{"formula": "amorphous Ga-Zn oxide (Ga:Zn = 5:1)", "case": "Ga atom (neighbours O at 1.80, 1.81 and 1.87 Å; H at 1.67 Å; nearest metal Ga at 2.76 Å; 1.67 Å from the defect) at an O vacancy holding one H (charge +1; as H on metal; the missing O was bonded to 3 Ga; nearest metals Ga at 1.7 Å, Ga at 1.8 Å, Ga at 2.6 Å, Ga at 3.3 Å and Ga at 3.4 Å)", "xc": "DFT (r2SCAN)", "remark": "not checked against measurements; a learned potential made the glass; includes a lasting rearrangement of the glass; without the cell's charged background, about 0.2 eV higher per unit of positive charge; with the core hole its sign may differ", "Ga 1s XPS binding energy shift (initial-state approximation) referenced to the mean of all Ga sites in the defect-free film [eV]": 0.82, "ΔE_B(Ga 1s, initial state) with respect to the same site in the defect-free cell [eV]": 0.74}
{"formula": "aqueous species Sn(C₃H₃O₄)(H₂O)₃⁺", "case": "distorted seesaw, singlet, ligand bound by 1 carboxyl O, protonated at carboxyl O; ligand, in any protonation state: malonate", "xc": "ωB97M-V/SMD//B3LYP-D4 with no outer waters", "IAO-derived charge on the tin atom [e]": 1.23, "total IAO charge on the malonate ligand [e]": -0.57, "mean IAO fragment charge per aquo ligand [e]": 0.11, "IAO charge on the most positive H [e]": 0.436}
{"formula": "C", "sg": "Fd-3m", "case": "Al on C's site next to interstitial H, net spin 1 μB at charge -1 and 0 μB at charge -2", "xc": "hybrid DFT (HSE06)", "remark": "the pair isn't bound at some charges", "mass-weighted atomic displacement between the relaxed -1 and -2 charge states [amu^½ Å]": 0.54, "maximum atomic displacement between charge states -1 and -2 [Å]": 0.16}
{"formula": "Sn substituting for Ni at the Σ3 (111)[1-10] symmetric tilt grain boundary in CsCl-type NiAl", "case": "substituting for Ni 2.6 Å from the boundary plane, one solute atom per 0.57 nm²", "xc": "DFT (r2SCAN)", "remark": "not checked against measurements", "solute segregation energy, referenced to a substitutional site in bulk NiAl (negative values favour segregation) [eV]": -0.48}
{"formula": "Au lattice diffusion in face-centred cubic Ir", "xc": "DFT (PBEsol)", "remark": "the same calculation in r2SCAN missed its lab check", "activation energy for diffusion (including any defect formation energy) [eV]": 4.34}
{"formula": "C on O's site with added H near the interface of amorphous SiO2 on amorphous InGaZnO4", "case": "1.2 Å into the amorphous SiO2 from interface 1", "xc": "hybrid DFT (HSE06)", "remark": "one site in one model; the passivant doesn't stay bonded at the defect", "M_tot (spin) for charge state +5 [Bohr magnetons]": 0.00}
{"formula": "GaN(0001) at θ(F) = 0.75 ML with respect to top-layer Ga", "case": "ligand transfer F* + AlCl(CH3)2 → CH3* + AlFCl(CH3), which hands CH3 to a top Ga atom (originally bonded to 3 N and 3 F), 1.40 nm² cell", "xc": "transition-state theory on rev-vdW-DF2//r2SCAN+rVV10", "remark": "r2SCAN+rVV10 missed its lab check on barriers; a barrierless path may exist; a bond has opened before the start, over an unknown barrier; other bonds change too; the polar slab has an unscreened field; the products lie above the transition state", "log10 k (k in s⁻¹) at 150 °C, starting from the adsorbed state": 10.3, "log10 k (k in s⁻¹) at 250 °C, starting from the adsorbed state": 10.7, "log10 k (k in s⁻¹) at 350 °C, starting from the adsorbed state": 11.0}
{"formula": "gas-phase ligand-exchange reaction RhF₆ + Zn(C₂H₅)₂ → Rh(C₂H₅)F₅ + Zn(C₂H₅)F", "xc": "PBE0-D3(BJ)//ωB97X-D3(BJ)", "remark": "not checked against measurements; a species has a lower, rearranged form; a species is a high-lying quartet, not what would really form", "ΔH_rxn at 298 K [kJ mol⁻¹]": -227.5}
{"formula": "a-InGaZnO₄ surface at a coverage of 6.9 OH/nm²", "case": "loss peak (mostly the O-H stretch of hydrogen-bonded OH bonded to Ga and In) in the infrared difference spectrum (after less before, reacting groups only, field normal to the surface, 20 cm-1 line width) of the step O-H* + O-MoO2Cl* → (O)2MoO2* + HCl (earlier: MoO2Cl2 binds at O-H and loses Cl as HCl), 1.2 nm² cell", "xc": "r2SCAN+rVV10", "remark": "not checked against measurements; one small patch, and a learned potential made the glass; the product may have lower forms", "magnitude of the negative IR difference peak per cell, as the intensity of one line of equal height [km/mol]": 86}
{"formula": "Al₈SbAs₇", "sg": "F4̄3m, #216", "case": "germanium substitutional on arsenic, an ordered alloy, on the 24g site with 4 Al neighbours at a mean 2.47 Å", "xc": "hybrid DFT (HSE06)", "remark": "a further charge may be stable; not checked against measurements", "maximum stable charge state, q_max [e]": 0.00, "lower limit of the stable charge states [e]": -1}
{"formula": "the reaction Ti(C6H6)2(g) + 1/2 Si2H6(g) → TiSi(s) + 2 C6H6(g) + 3/2 H2(g)", "xc": "CCSD(T) with measured sublimation enthalpies and rev-vdW-DF2's formation energy of the solid", "enthalpy change of the reaction at 298 K [eV]": -1.71}
{"formula": "HBr on hydroxyl-covered α-Al₂O₃ (11̄02) with μ1-OH and bridging OH densities of 4.1 and 4.1 nm⁻², respectively", "case": "coverage 0.82 per nm², reacted: split into Br (on Al) and H (on O), 1 Br-H bond opened", "xc": "RPBE-D3//r2SCAN+rVV10", "remark": "not checked against measurements; other products may be lower", "reactive chemisorption energy, gas-phase reference (negative = exothermic) [eV]": -1.90}
{"formula": "P_Si associated with H near the interface between SiO₂ and Si(001), model 3", "case": "7.7 Å into the Si from interface 1", "xc": "HISS", "remark": "one site in one model; the passivant doesn't stay bonded at the defect; not checked against measurements", "defect passivation energy with chemical potentials set by H₂ molecules (Fermi energy at Si midgap, negative if exothermic) [eV]": 1.34}
{"formula": "4H-SiC", "sg": "P63mc", "case": "Si on C's site next to interstitial F, on the quasi-cubic site of C, net spin 1 μB at charge +2 and 0 μB at charge +1, in a metastable form at charge +2", "xc": "DFT (r2SCAN)", "remark": "one charge is never the lowest (negative U); one charge would lose its carrier to a band; such values missed their lab check", "structural relaxation energy of the q = +2 state from the atomic positions of the q = +1 state [eV]": 0.25, "Huang–Rhys factor for lattice relaxation after the charge-state change +1 → +2, evaluated in charge state +2": 5.2, "effective phonon energy ħΩ in charge state +2, along the +2/+1 configuration coordinate [meV]": 37, "structural relaxation energy of the q = +1 state from the atomic positions of the q = +2 state [eV]": 0.34, "Huang–Rhys factor for lattice relaxation after the charge-state change +2 → +1, evaluated in charge state +1": 6.9, "effective phonon energy ħΩ in charge state +1, along the +2/+1 configuration coordinate [meV]": 41}
{"formula": "AlN(0001):OH(0.75 ML)+H₂O(0.25 ML) on top Al atoms", "case": "recoil ejection of H from the surface, kick along the outward normal to the H atom, which has 1 H-O bond to the surface and is outermost, 1.00 nm² cell at 0 K", "xc": "r2SCAN molecular dynamics", "remark": "not checked against measurements", "estimated outward kinetic energy of the ejected H atom after a recoil of 6.205 eV [eV]": 0.22, "estimated outward kinetic energy of the ejected H atom after a recoil of 7.776 eV [eV]": 1.98}
{"formula": "Sn diffusion along the Cu(111)/Ti-terminated TiN(111) coincidence interface", "case": "matched at 4:3 surface cells, rotated by 30°, TiN strained by -2.4% and -2.4%", "xc": "DFT (PBEsol)", "remark": "the same calculation in r2SCAN missed its lab check; an idealized interface", "energy change on segregation from the lowest-energy site in bulk Cu (negative if energetically favourable) [eV]": -0.38}
{"formula": "H interstitial near the amorphous HfO₂/monolayer WSe₂ interface", "case": "5.6 Å into the amorphous HfO2 from interface 2, bonded to 1 O at charge +1, bonded to 3 Hf at charge -1", "xc": "r2SCAN+rVV10", "remark": "one site in one model; the same calculation in HSE06 missed its lab check", "U_eff = E(q+1) + E(q−1) − 2E(q) at q = 0 [eV]": -3.43}
{"formula": "added boron atom in amorphous TaN", "case": "mean over cells, without zero-point energy", "xc": "PBEsol on rescaled r2SCAN geometries", "remark": "not checked against measurements; the glass itself settled at a site, which makes this unsure; a most stable site has a host atom moved to another place, and a lower one may have been missed; for H in metallic glasses such barriers are mostly above the measured ones; a learned potential made the glass", "activation energy for diffusion Q_d [eV]": 3.13}
{"formula": "beta-Si₃N₄ (101̄0) (clean surface)", "case": "surface N atom (bonded to 3 Si; 2.0 Å below the adsorbate-free surface's top heavy atom; N-Si 1.73 to 1.75 Å) beside intact adsorbed O3, coverage 0.76 per nm²", "xc": "HSE06 ΔSCF on r2SCAN+rVV10 geometries", "remark": "its lab check passed, but had no case like this; a bond of the surface opens", "N 1s binding energy (referenced to the vacuum level of the adsorbate-free surface, calibrated to one measured line) [eV]": 403.20, "N 1s relative binding energy (substrate line set to zero) [eV]": -0.39}
{"formula": "diamond cubic elemental silicon", "case": "defect pair of an arsenic substitutional and a selenium substitutional, charge 0, spin 1/2, about C3v symmetry, nucleus: Si with 4 Si at 2.36 Å, 3.68 Å from the atom with the most spin, mean of 6 alike", "xc": "hybrid DFT (HSE06)", "remark": "probably depends on the cell's size; the isotropic part lacks core polarization", "smallest-magnitude principal value of the ²⁹Si hyperfine tensor [MHz]": -13.5, "intermediate-magnitude principal value of the ²⁹Si hyperfine tensor [MHz]": -14.5, "largest-magnitude principal component of A(²⁹Si) [MHz]": -16.0}
{"formula": "c-boron nitride", "case": "defect pair of a carbon substitutional on boron and a vacant boron site, charge 0, Cs symmetry, atom: the defect's C, with 4 N as neighbours", "xc": "DFT (r2SCAN)", "Einstein frequency along the stiffest axis (all other atoms fixed) [cm-1]": 1020, "middle principal Einstein frequency of the atom with the rest of the lattice held fixed [cm-1]": 921, "lowest principal Einstein frequency of the atom with the rest of the lattice held fixed [cm-1]": 846}
{"formula": "Ta substituting for Cu at the (211) twin boundary in θ-CuAl2", "case": "1.36 solute atoms per nm²", "xc": "DFT (r2SCAN)", "remark": "not checked against measurements; may include another fault beside the boundary; a lower, rearranged form isn't counted", "segregation energy from the same sort of site in bulk CuAl₂ (negative if bound) at the most stable site [eV]": -0.89}
{"formula": "gas-phase ligand-exchange reaction SiBr₄ + TiCl₄ → SiBr₃Cl + TiBrCl₃", "xc": "PBE0-D3(BJ)//ωB97X-D3(BJ)", "remark": "not checked against measurements", "activation enthalpy at 298 K relative to the separated reactants on the singlet surface [kJ mol⁻¹]": 108.3}
{"formula": "Al₂O₃/As-terminated In₀.₅Ga₀.₅As(001)", "case": "As atom (bonded to 1 H at 1.52 Å, 1 Ga at 2.50 Å and 1 In at 2.65 Å; bonded to the added H; 0.8 Å into the In0.5Ga0.5As from the interface) at a regular As-As bond with added 2 H (charge 0; 1.2 Å into the In0.5Ga0.5As from the interface) in a stack", "xc": "hybrid DFT (HSE06)", "remark": "one small model of the interface; the alloy is an ordered stand-in; atoms move off their sites", "q_IAO(As) in the ground state [e]": -0.16}
{"formula": "oxidation by H₂O₂ in the presence of F⁻ in water of the Si-C bond of Si(OH)F₂-CH₂SiH₃, a molecular model of SiC or SiCO", "case": "3 further explicit waters, etchant at 1 mol/L, its parts already together, multistep oxidation", "xc": "ωB97M-V/SMD//B3LYP-D4", "remark": "this method missed its lab check; probably too high, as this functional overestimates saddles with a long O-O bond", "gas-phase electronic component of the free-energy barrier at 25 °C [kJ mol⁻¹]": 165.7, "implicit solvation contribution to the free energy barrier at 25 °C [kJ mol⁻¹]": -36.6, "ZPE contribution to ΔG‡ at 25 °C [kJ mol⁻¹]": -8.8, "thermal correction to ΔH‡ at 25 °C (ZPE not included) [kJ mol⁻¹]": -2.4, "-TΔS term in the Gibbs free energy barrier at 25 °C [kJ mol⁻¹]": 7.1}
{"formula": "Si-Ge bond oxidation in an aqueous medium with H₂O₂ as the oxidizing agent (SiGe represented by a Si(GeH₃)(SiH₃)(OH)-GeH₃ cluster)", "case": "3 further explicit waters, etchant at 1 mol/L, multistep oxidation", "xc": "LC-ωPBE-D3(BJ)/SMD//B3LYP-D4", "remark": "this method missed its lab check; in ωB97M-V/SMD it lies below a neighboring minimum, so is no barrier from that side", "ΔG‡(TS1) vs. separated reactants (Si–O formation + H transfer, 25 °C) [kJ mol⁻¹]": 76.1}
{"formula": "SiH₂Cl on Si-terminated Mo₃Si(110) with 3.0 preadsorbed CO per nm²", "case": "1.35 nm² cell", "xc": "optB88-vdW//rev-vdW-DF2", "remark": "the same calculation in rev-vdW-DF2 missed its lab check on clean surfaces", "E_form (ref. SiH₄(g), HCl(g), H₂(g)) [eV]": -1.94, "ΔE_ads relative to the clean surface (positive = weaker adsorption) [eV]": -0.01}
{"formula": "polar o-HfO₂ with 12.5% of the cations replaced by Ce", "case": "(111) film at -2% biaxial strain, one quasi-random Hf28Ce4O64 cell, uniform polarization reversal through the tetragonal structure", "xc": "DFT (PBEsol)", "remark": "the same calculation in r2SCAN+rVV10 missed its lab check; the tetragonal structure is distorted; real films switch at far lower fields", "intrinsic coercive field from the maximum slope of the switching path, forward [MV/cm]": 17.5, "backward-switching intrinsic E_c, from the steepest gradient of the energy–polarization path [MV/cm]": 11.7}
{"formula": "amorphous oxide of In and Zn in the atomic ratio 1:5", "case": "Zn atom (bonded to 4 O; 3.79 Å from the defect) at interstitial H (charge -1; as a hydroxyl; nearest metals Zn at 2.0 Å, Zn at 2.3 Å, Zn at 2.5 Å, Zn at 2.5 Å and Zn at 2.8 Å)", "xc": "DFT (r2SCAN)", "remark": "not checked against measurements; a learned potential made the glass; it may ionize in a larger cell; metals trap two of the electrons, and in HSE06 such forms are almost never as stable as charge +1; without the cell's charged background, about 0.2 eV higher per unit of positive charge; with the core hole its sign may differ", "Zn 1s XPS binding energy shift (initial-state approximation) referenced to the mean of all Zn sites in the defect-free film [eV]": 0.22, "ΔE_B(Zn 1s, initial state) with respect to the same site in the defect-free cell [eV]": 0.12}
{"formula": "cation-deficient wurtzite Zn₀.₆₇Mg₀.₃₃O with 4.17% of cation sites vacant to compensate Sc on 8.33% of cation sites", "case": "stress-free, one quasi-random Zn26Mg16Sc4O48 cell, single domain", "xc": "r2SCAN+rVV10", "remark": "not checked against measurements", "piezoelectric tensor component e31 [C m⁻²]": -0.33, "piezoelectric tensor component e15 [C m⁻²]": -0.31, "thin-film piezoelectric stress constant e31,f (clamped) [C m⁻²]": -3.07}
{"formula": "isolated Al adatom at an Mn-alloyed B-type step edge on Al(111) (Mn in alternate edge sites)", "xc": "transition-state theory on PBEsol", "remark": "the same calculation in r2SCAN+rVV10 missed its lab check on barriers; the added element's arrangement is assumed; only a scale, as the barrier is under 3 kT", "terrace site-to-site jump frequency per path at 25 °C [s⁻¹]": 1.9e+12, "terrace site-to-site jump frequency per path at 100 °C [s⁻¹]": 1.9e+12, "terrace site-to-site jump frequency per path at 250 °C [s⁻¹]": 1.9e+12, "terrace site-to-site jump frequency per path at 400 °C [s⁻¹]": 2e+12}
{"formula": "disilicon dinitride oxide", "sg": "Cmc2₁, #36", "case": "manganese substitutional on silicon, charge -1, spin 2, about C1 symmetry, nucleus: Si with 1 O at 1.62 Å and 3 N at 1.68 to 1.74 Å, 3.01 Å from the atom with the most spin", "xc": "hybrid DFT (HSE06)", "remark": "the isotropic part lacks core polarization", "smallest-magnitude principal value of the ²⁹Si hyperfine tensor [MHz]": -5.98, "intermediate-magnitude principal value of the ²⁹Si hyperfine tensor [MHz]": -6.49, "largest-magnitude principal component of A(²⁹Si) [MHz]": -8.39}